First-principles data

formula; symmetry; measured; functional; result
Sr5Ca4MgTe10; P-1, no. 2; -; DFT-r2SCAN; "ρ_calc 4.59 g/cc; decomposition energy (negative if stable) 27 meV per atom; cohesive energy (E_coh) 3.96 eV atom⁻¹"
Ba3LaSb3; R3c; -; r²SCAN+rVV10; "ρ_calc 5.63 g/cc; decomposition energy (negative if stable) -35 meV per atom; cohesive energy (E_coh) 4.14 eV atom⁻¹"
BiVO4; Cm, no. 8; BiVO4 (pucherite, Pbcn): density = 6.63 g/cm³ (calculated from unit cell, X-ray); DFT-r2SCAN; "ρ_calc 6.06 g/cc; cohesive energy (E_coh) 5.11 eV atom⁻¹"
Ta2Mn13Co8B6; Fm-3m; -; DFT-r2SCAN; "ρ_calc 8.51 g/cc; cohesive energy (E_coh) 4.80 eV atom⁻¹; DOS at EF 0.458 per eV per atom"
Ba3Al2HfO8; P-3m1; -; DFT-r2SCAN; "ρ_calc 6.05 g/cc; decomposition energy (negative if stable) 50 meV per atom; cohesive energy (E_coh) 6.36 eV atom⁻¹"
K2Cd2W2Te4Br3Cl3; R3; -; r²SCAN+rVV10; "ρ_calc 5.55 g/cc; decomposition energy (negative if stable) 60 meV per atom; cohesive energy (E_coh) 3.46 eV atom⁻¹"
LiCaSb; Pnma, no. 62; -; DFT-r2SCAN; "ρ_calc 3.80 g/cc; decomposition energy (negative if stable) -85 meV per atom; cohesive energy (E_coh) 3.18 eV atom⁻¹"
InMoN2; P3m1, no. 156; -; DFT-PBEsol; "ρ_calc 7.75 g/cc; decomposition energy (negative if stable) 38 meV per atom; DOS at EF 0.33 per eV per atom"
GeTe; Pnma, no. 62; GeTe (R3m): density = 6.2 g/cm³ (approximate), cohesive energy = 589 kJ/mol, or 3.05 eV per atom (heats of formation); r²SCAN+rVV10; "ρ_calc 5.87 g/cc; cohesive energy (E_coh) 3.29 eV atom⁻¹"
Sc4HfN5; Immm, no. 71; -; DFT-r2SCAN; "ρ_calc 6.25 g/cc; decomposition energy (negative if stable) 6 meV per atom; cohesive energy (E_coh) 6.83 eV atom⁻¹; DOS at EF 0.13 per eV per atom"
Cu2HfO4; I41/a, no. 88; -; r²SCAN+U; "ρ_calc 8.70 g/cc; decomposition energy (negative if stable) 41 meV per atom"
monazite CeVO4; -; CeVO4 (kusuite, tetragonal, I41/amd): density = 4.76 g/cm³; r²SCAN+U; "ρ_calc 5.19 g/cc; decomposition energy (negative if stable) 25 meV per atom"
Bi2Ir2O7; Fd-3m, no. 227; -; SCAN; "ρ_calc 11.05 g/cc; DOS at EF 0.36 per eV per atom"
Ti2O2N; C2/c; -; DFT-r2SCAN; "ρ_calc 4.54 g/cc; decomposition energy (negative if stable) 96 meV per atom; cohesive energy (E_coh) 6.65 eV atom⁻¹; DOS at EF 0.43 per eV per atom"
Te8S; C2, no. 5; -; r²SCAN+rVV10; "ρ_calc 5.89 g/cc; decomposition energy (negative if stable) 10 meV per atom; cohesive energy (E_coh) 2.56 eV atom⁻¹"
Fe2CoGa; F-43m; -; DFT-r2SCAN; "ρ_calc 8.51 g/cc; decomposition energy (negative if stable) 70 meV per atom; cohesive energy (E_coh) 4.33 eV atom⁻¹; DOS at EF 0.69 per eV per atom"